NbWMo<sub>2</sub> (F-43m, #216)
functional: DFT (r2SCAN)
CIE L*: 81
CIELAB a* (+ red, − green): 2
b*: -1
chroma in the CIE L*a*b* colour space: 2

Y<sub>2</sub>PtAu<sub>3</sub>Ga<sub>4</sub> (P-4m2, #115)
functional: DFT (r2SCAN)
average volume per atom: 19 Å³ per atom